DFT results

Rh3TiHf2 (P4/mmm) by optB88-vdW (remark: doubtful: it includes the strain energy of another functional's geometry) -> ΔHf -0.85 eV/atom
HfSc5N4 (C2/m) by DFT (r2SCAN) -> ΔHf -1.75 eV/atom